Compound, Symmetry, Case, Functional, Remark, Result
Hf1 O2 Ti1 Zr2, #1, -, DFT-r2SCAN, -, mean density of states in a window of roughly ±0.4 eV centred on E_F 0.325 states/eV per atom
Au2 Ga1 Te3, #9, -, DFT-HSE06, -, mean density of states in a window of roughly ±0.4 eV centred on E_F 0.327 states/eV per atom
Sn2 Te6 Ti1, #148, "67% unlike-species pairs, R3 ordering", r²SCAN+D3(BJ), -, mean density of states in a window of roughly ±0.4 eV centred on E_F 0.668 states/eV per atom; total energy minus that of the R-3 configuration in which 67% of pairs are unlike 4.234 meV atom⁻¹
Au1 Ni1 Pd1 Zn3, #139, -0.75% equibiaxial strain in (110), HSEsol, -, mean density of states in a window of roughly ±0.4 eV centred on E_F 0.245 states/eV per atom
Cr1 Cu1 Pt2, #123, -, DFT (LDA), -, mean density of states in a window of roughly ±0.4 eV centred on E_F 0.677 states/eV per atom; maximum site-projected spin moment 2.019 μB
Sc3SbTe2, C2/m, Immm order, DFT-r2SCAN, -, mean density of states in a window of roughly ±0.4 eV centred on E_F 0.636 states/eV per atom
Sn8Ge7Si, P3m1, +1.5% biaxial strain in the (11-20) plane, DFT-r2SCAN, -, mean density of states in a window of roughly ±0.4 eV centred on E_F 0.121 states/eV per atom; energy relative to the unstrained structure 4.194 meV atom⁻¹; mean in-plane stress (negative in compression) 1.622 GPa
Ir5 Nb4 Ni3, #6, -, DFT (LDA), -, mean density of states in a window of roughly ±0.4 eV centred on E_F 1.047 states/eV per atom
Sb3Ga3P2As4, P3m1, -, DFT-PBEsol, -, mean density of states in a window of roughly ±0.4 eV centred on E_F 0.321 states/eV per atom
In7 N4 P1 Sb2, #160, -, DFT-r2SCAN, -, mean density of states in a window of roughly ±0.4 eV centred on E_F 0.235 states/eV per atom
Cr3 O8 Zn3, #166, -, DFT-PBEsol, -, mean density of states in a window of roughly ±0.4 eV centred on E_F 0.478 states/eV per atom; spin polarisation in the vicinity of the Fermi level 100 %; maximum site-projected spin moment 2.552 μB
W2Re2S5Te3, P3m1, "+2% biaxial strain in the (0001) plane, other dimensions held", r²SCAN+D3(BJ), -, mean density of states in a window of roughly ±0.4 eV centred on E_F 0.402 states/eV per atom; energy relative to the unstrained structure 10.21 meV atom⁻¹; mean in-plane stress (negative in compression) 3.845 GPa
Bi1 Cu6 Sb1 Se8, #38, -, DFT-PBEsol, "doubtful: the average over energy may be far from the value at the Fermi level itself, and can even change the other way", mean density of states in a window of roughly ±0.4 eV centred on E_F 0.543 states/eV per atom
CoPdAu2In, P3m1, -, DFT (LDA), -, mean density of states in a window of roughly ±0.4 eV centred on E_F 1.026 states/eV per atom; maximum site-projected spin moment 1.688 μB
C5 W3 Zr3, #8, -, DFT-PBEsol, -, mean density of states in a window of roughly ±0.4 eV centred on E_F 0.366 states/eV per atom
Cu6 In1 O8, #225, -, DFT-PBEsol, -, mean density of states in a window of roughly ±0.4 eV centred on E_F 0.454 states/eV per atom